compound & system & method & remark & Gibbs energy of the first transition state relative to the separated reactants (Al-F forms and H transfer, 25 °C) [kJ/mol] & Gibbs energy of the second transition state relative to the separated reactants (Al-F forms, 25 °C) [kJ/mol] \\
\hline
Al–O bond cleavage in the Al silicate cluster model [Al(OH)$_{3}$-OSi(OH)$_{3}$]⁻ by HF$_{2}$⁻ in aqueous solution & pathway with the entering group first bound to the metal, at 1 M etchant with 3 more explicit waters & LC-ωPBE-D3(BJ)/SMD//B3LYP-D4 & this method missed its lab check; continuum solvation is poor at so high a charge; includes the metal's uptake of water; the metal may hold too few waters; forms with a further bridge, which can be much lower, were left out & 35.4 & -8.2 \\